crystal & space group & method & result \\
\hline
AlBiGa2In3P5 & No. 8 & DFT (PBEsol) & shear modulus (Hill average) 32.89 GPa; Young's modulus (Hill average) 84.53 GPa; highest zone-centre vibration of the computed cell 405.6 cm⁻¹; energy of mixing from In3Al3P5Bi and In3Ga3P5Bi in the Cm structure -9.649 meV/atom; Poisson's ratio (Hill average) 0.285; longitudinal speed of sound in a polycrystal 4.698 km/s \\
CuFr5O2Se & No. 123 & DFT (PBEsol) & shear modulus (Hill average) 6.90 GPa; Young's modulus (Hill average) 18.66 GPa; elastic constant C11 35.91 GPa; elastic constant C12 9.23 GPa; elastic constant C13 15.24 GPa \\
SrZr2Pt2 & I4/mmm & PET-OMat-S (machine-learned potential) & shear modulus (Hill average) 35.73 GPa; Young's modulus (Hill average) 94.90 GPa; elastic constant C11 148.9 GPa; elastic constant C12 70.87 GPa; elastic constant C13 68.77 GPa; elastic constant C33 119.3 GPa \\
PtRh2Zn3Zr3 & No. 189 & PET-OMat-S (machine-learned potential) & shear modulus (Hill average) 39.46 GPa; Young's modulus (Hill average) 108.2 GPa; elastic constant C11 194.0 GPa; elastic constant C12 121.5 GPa; elastic constant C13 118.6 GPa; elastic constant C33 156.7 GPa \\